Calculated properties

With PET-OMat-S (machine-learned potential), we obtain for a sheet of BiSbTe3 (C2/m) (1 layer) (remark: doubtful: it includes the strain energy of another functional's geometry) a formation energy from the elements of -0.2 eV per atom.

Calculations on ordered Hf0.25Zr0.25Ti0.5O2 (P2) with SevenNet-0 (machine-learned potential) yield an alloy formation enthalpy from the P2/c parent compounds HfTiO4 and ZrTiO4 of 0.020 meV atom⁻¹.